Calculated properties

At the DFT-PBEsol level, Sn2GeSi11C2 (Cm, No. 8) shows a mean shortest distance from Ge to any other atom of 2.139 angstrom and a mean shortest distance from Sn to any other atom of 2.492 angstrom.